Mg2SnSiO6 (space group C2/m) by rigid-ion Morse (force field) (remark: doubtful: the cell and its end members may not have kept one structure) → energy of mixing from MgSiO3 and MgSnO3 in the Cmcm structure 27.19 meV/atom